Calculated properties

Calculations on CdSn3S4 (R-3m) with PET-MAD-S 1.6 (machine-learned potential) yield a stiffness matrix element C44 of 31.33 GPa, a Hill-averaged Poisson ratio of 0.331, a longitudinal wave speed c<sub>L</sub> in a polycrystal of 4.163 km s⁻¹, an aggregate shear-wave velocity V<sub>S</sub> of 2.094 km s⁻¹ and a Θ<sub>D</sub> (elastic) of 244.0 K. Calculations on Li<sub>8</sub>GeO<sub>6</sub> (#185) (+3% [1-100] uniaxial strain) with r²SCAN yield a directionally averaged hole effective mass (harmonic mean) of 2.339 mₑ, an E<sub>strained</sub> − E<sub>unstrained</sub> of 3.234 meV per atom and a uniaxial stress σ (positive in tension) of 3.671 GPa.